Simulation summary

tetragonal ZrO2:Zn,Mo (P42/nmc, 3.12% Zn and 3.12% Mo relative to all cations), zero pressure, one Zr30ZnMoO64 SQS by r²SCAN+rVV10 → mean bond distance of Zn to its bonded neighbours 2.064 angstrom